First-principles data

compound & system & functional & remark & result \\
\hline
polar AbA BcB configuration of parallel bilayer WSe$_2$ & at -4% biaxial strain, sites lettered from the bottom, anions in capitals & DFT (LDA) & not checked against measurements & distance from the top atomic plane of the lower layer to the bottom atomic plane of the upper layer 3.158 angstrom; electrostatic potential jump from the vacuum below to the vacuum above -45.5 mV; interlayer shear phonon frequency with the layers treated as rigid 15.3 1/cm; rigid-layer compressional mode frequency 24.3 1/cm; energy splitting of the two highest occupied bands at K 54 meV; ⟨φ⟩_top − ⟨φ⟩_bottom (layer averages of the electrostatic potential at the atoms) -41.4 mV \\
2L ZrSe$_2$ with antiparallel AbC-AcB stacking order & sites lettered from the bottom, anions in capitals & rev-vdW-DF2 & not checked against measurements; sensitive to the choice of valence shells & distance from the top atomic plane of the lower layer to the bottom atomic plane of the upper layer 3.066 angstrom \\